Simulation summary

Calculations on an ultrathin sheet of TaMoS4 with LDA (remark: doubtful: it includes the strain energy of another functional's geometry) yield an energy of mixing from MoS2 and TaS2 as such sheets of 22.39 meV/atom.